Calculated properties

freestanding ZrO₂ membrane with (111) faces and 5 cation layers, derived from the polar oIII polymorph (Pca2_1), polar c axis, 1 × (3 O → 2 N) per 46 Å² cell on each surface by r2SCAN+rVV10 (remark: not checked against measurements) -> average N–cation bond length for N coordinated by 4 cations in the film interior 2.17 Å, average net Bader charge of nitrogen atoms bonded to 4 cations within the film -1.67 e